r2SCAN+rVV10 run on Pca2_1 Hf0.5Zr0.5O2(111) ferroelectric capacitor with Ir(111) electrodes under short-circuit boundary conditions, 6 cation planes thick, ordered alloy, fcc Ir strained to fit the film, abrupt single-domain model, polarization counted from cubic fluorite, with 1/2 N added for each outermost cation at its top interface, polarized away from the top interface, at the interface that the polarization points away from (remark: not checked against measurements) finished: interfacial N–Ir contact density (N in the film, Ir in the electrode) = 13.3 per nm², shortest contact distance between film N and electrode Ir atoms = 1.92 Å, average N–Ir contact length (N in the film, Ir in the electrode) = 1.98 Å, interfacial O–Ir contact density (O in the film, Ir in the electrode) = 4.4 per nm², shortest contact distance between film O and electrode Ir atoms = 2.05 Å, average O–Ir contact length (O in the film, Ir in the electrode) = 2.08 Å
DLPNO-CCSD(T)/CBS//B3LYP-D4 plus ωB97M-V/SMD solvation run on cleavage of the Si–Si bond in the Si cluster model Si(SiH3)F2-SiH3 by aqueous OH⁻, plus 2 explicit H2O, etchant conc. 1 M, proceeding associatively (remark: this method missed its lab check) finished: complexation free energy at 25 °C (reactant complex minus separated reactants) = 37.0 kJ mol⁻¹, ΔG of the first intermediate (adduct) vs. separated reactants at 25 °C = -62.2 kJ mol⁻¹, ΔG_TS2 (Si-Si breaking, T = 25 °C, relative to the free reactants) = -21.4 kJ mol⁻¹, Gibbs free energy of the second intermediate (bond cleaved, new group on the central atom) relative to the separated reactants at 25 °C = -33.7 kJ mol⁻¹, free energy of the third activated complex (H transfer) relative to the sum of the individual reactant free energies at 25 °C = -31.0 kJ mol⁻¹, free energy of the product complex with respect to the isolated reactants at 25 °C = -175.1 kJ mol⁻¹
optB88-vdW//rev-vdW-DF2 run on reaction Co(iPr-amd)2* → Co(CH3CH(CH3)NC(CH3)NC(CH3)CH3)(iPr-amd)* + H* on Co/Si-terminated CoSi(100) precovered with 5.1 Cl per nm², 1.56 nm² cell, iPr-amd: N,N'-diisopropylacetamidinate (remark: the same calculation in rev-vdW-DF2 missed its lab check on clean surfaces' barriers; any barrier to entering the layer is left out) finished: ETS relative to the gas-phase reactant = -1.15 eV
ωB97M-V//ωB97X-D3(BJ) run on gaseous Ti(CH2)Cl3 finished: ground-state spin multiplicity = 2
PBEsol on HSE06 geometries run on monoclinic hafnium dioxide (P2_1/c, monoclinic), Ir_i defect, charge +2, spin 1/2, about Ci symmetry, nucleus: Hf with 7 O at 2.02 to 2.29 Å, 4.73 Å from the atom with the most spin, mean of 2 alike finished: Voronoi spin population of the atom = 0.009 electrons
r2SCAN + T-matrix and Boltzmann transport run on C (Fd-3m), Zn on C's site, neutral, 2 unpaired electrons (remark: this method missed its lab check; leaves out scattering by the defect's spin or reorientation; rough, as its spin state depends on the k-points) finished: lattice thermal conductivity κL (300 K, 1e17 defects/cm³) = 2290 W/m·K, phonon thermal conductivity at 300 K and a defect density of 1 × 10¹⁸ cm⁻³ = 1990 W/m·K, lattice thermal conductivity (LTC) with 1 × 10^19 defects/cm^3 at T = 300 K = 1120 W/m·K, κ_latt(300 K) at a defect concentration of 1×10²⁰ cm⁻³ = 313 W/m·K
HSE06 ΔSCF on r2SCAN geometries run on amorphous In-Ga-Zn oxide (In:Ga:Zn = 4:1:1), Zn atom (neighbours O at 1.90, 1.98 and 2.12 Å; H at 1.75 Å; nearest metal In at 3.04 Å; 1.75 Å from the defect) at interstitial H (charge -1; as H on metal; nearest metals Zn at 1.8 Å, In at 1.8 Å, Zn at 3.2 Å, Ga at 3.4 Å and Ga at 3.7 Å) (remark: not checked against measurements; a learned potential made the glass; usually not the lowest form at this charge; includes a lasting rearrangement of the glass; without the cell's charged background, about 0.2 eV higher per unit of positive charge) finished: Zn 2p binding energy relative to the average for zinc in the defect-free film = -0.03 eV
r2SCAN run on amorphous mixed oxide of indium, gallium and zinc in the atomic proportions 1:4:1, O atom (bonded to 2 Ga and 1 Zn; 3.84 Å from the defect) at an O vacancy holding one H (charge +1; as H on metal; the missing O was bonded to 1 In and 2 Ga; nearest metals Ga at 1.8 Å, Ga at 1.9 Å, In at 2.4 Å, Ga at 3.2 Å and Ga at 3.5 Å) (remark: not checked against measurements; a learned potential made the glass; without the cell's charged background, about 0.2 eV higher per unit of positive charge; with the core hole its sign may differ) finished: O 1s binding energy shift in the initial-state approximation, relative to the O mean in the pristine film = -0.17 eV, O 1s binding energy shift in the initial-state approximation, relative to the same atom without the defect = -0.01 eV
HSE06 run on 4H-silicon carbide, nearest-neighbor Ga_Si–V_C pair, charge-state-specific ground-state geometry (remark: not checked against measurements) finished: P_min (q = +1, EF at VBM), lowest principal value of the elastic dipole tensor Pij (P > 0 for expansion) = 0.8 eV, P2 (principal elastic dipole components ordered P1 ≤ P2 ≤ P3, positive = expansive), q = +1, EF = E_VBM = 3.4 eV, largest principal elastic dipole component, q = +1, Fermi level referenced to and set at the VBM (positive sign for lattice dilation) = 4.7 eV
r2SCAN run on nickel monoaluminide (NiAl) (Pm-3m, cubic), iridium diffusing by the vacancy mechanism, substitutional on the Ni site, paired with V_Ni (remark: not checked against measurements; activation energies built on it missed their lab check) finished: migration energy for three-dimensional diffusion = 3.55 eV, highest transition-state energy among the impurity hops, referenced to the ground-state impurity–vacancy complex = 3.55 eV
r2SCAN run on diffusion of the pair of substitutional Sb and a vacancy on Si sites along the (011) twin boundary in MnP-type NiSi (remark: not checked against measurements) finished: point-defect segregation energy from bulk NiSi (negative if exothermic) = -0.27 eV
r2SCAN+rVV10 on rev-vdW-DF2 geometries run on adsorbate-free Ni(111) surface, ordered monolayer of the thiol C6H6S (R-SH → RS* + ½ H2, R = phenyl), surface density 3.85 molecules per nm², 2 in each cell (remark: this kind of calculation missed its lab check; such changes were mostly too negative; a ring has leant over, and binds through its carbons) finished: overlayer-induced change in work function ΔW = -1.58 eV